DFT results

According to r²SCAN, Pa3SbN4 (R-3m) has a modulus of rigidity (G) of 72 GPa and an elastic modulus (E) of 189 GPa.

According to r2SCAN+rVV10, the (114) surface plane of Na2LaInPb4 (I4/mmm, No. 139) has a surface energy per unit area of 0.56 J/m².

At the r2SCAN+rVV10 level, the (001) surface plane of Pb2InTe2Br (Immm, No. 71) shows a surface energy per unit area of 0.28 J/m².

At the r²SCAN level, PrNdF6 (P321, No. 150) (remark: without LO-TO splitting) shows an ω_max(Γ) of 457 1/cm.

According to RPBE, HfMoCo2Si2 (Pmn21, No. 31) has a DFT (RPBE) adsorption energy for H* of -0.89 eV.

At the r²SCAN level, Ag2MgGeO4 (I-4, No. 82) shows a K_0 of 103 GPa.

At the RPA, on RPBE's structures level, the (111) surface of IrSi2 (Fm-3m) (sites: 1) shows a H adsorption energy (RPA) of -0.34 eV.

At the r2SCAN+U level, a neutral O vacancy in BaNiO3 (R-3m) (O-rich) shows an energy of formation of 0.08 eV.

At the r²SCAN level, SrCaNi (Cmcm) shows a volume of 32.0 Å^3/atom.

At the r²SCAN level, NaSc3Ga4Zr2N10 (R3m) shows a volumetric mass density of 5.30 g/cm³, a formation energy with respect to competing phases of 35 meV per atom, a cohesion energy of 5.55 eV per atom and a density of states at the Fermi level of 0.05 per eV per atom.

At the r²SCAN level, KTa2MoSi6N12 (P-62m) shows a volumetric mass density of 5.17 g/cm³, a formation energy with respect to competing phases of 5 meV per atom, a cohesion energy of 6.10 eV per atom and a density of states at the Fermi level of 0.13 per eV per atom.

At the r2SCAN+rVV10 level, ZnAl2Te2Se2 (C2) shows a volumetric mass density of 4.65 g/cm³, a formation energy with respect to competing phases of 21 meV per atom and a cohesion energy of 3.54 eV per atom.

At the r2SCAN+rVV10 level, CsSi2P3 (P-4m2, No. 115) shows a net magnetization of 0.00 μB/atom.

At the the study of doping limits (r2SCAN, against HSE06's band edges) level, ordered CdSn0.5Si0.5As2 (I-4, No. 82) shows a p-type dopability limit above the valence band edge of 0.01 eV and an n-type doping limit (E_CBM − E_F) of -0.36 eV.

According to r²SCAN, Ag3TaTe3Se (Pmn21, No. 31) has a net magnetization of 0.00 μB/atom.

At the r²SCAN level, CsScW2O8 (P-3m1) shows a volume of 20.0 Å^3/atom.